Within r²SCAN, LiTlSSe (Cc) is found to have a ΔH_f of -0.8 eV atom⁻¹.

Within vdW-DF3-opt1, W2MoRu (Fm-3m) (on the lattice of Nb2MoRu) is found to have a density of states within about 0.2 eV of the Fermi energy of 1.221 states/eV per atom and a Fermi-surface average of v_F of 3.576 10⁵ m/s.